r²SCAN+SOC run on TiNb2 (space group I4/mmm), (101) face, film thickness 12.4 Å finished: surface energy = 2.07 J m-2
MACE-MPA-0 (machine-learned potential) run on Y2Ni2Sn (space group Immm), (010) surface, 5.6 Å film finished: surface energy = 1.14 J m-2